Simulation summary

orthorhombic perovskite SrHfO₃ (Pnma), oxygen-site nitrogen (NO), 8d (0.22, 0.54, 0.72), at the defect's most favourable chemical potentials; r2SCAN with HSE06 band edges (remark: further charges may be stable); formation energy with Fermi level in mid gap 1.30 eV
intermetallic Co₂VGa (P4/mmm); r2SCAN + SOC; magnetic anisotropy constant 0.090 MJ/m³; magnetic anisotropy energy 0.013 meV per magnetic atom; magnetic anisotropy field 0.42 T; magnetic hardness parameter 0.63; bound on the energy product 57 kJ/m³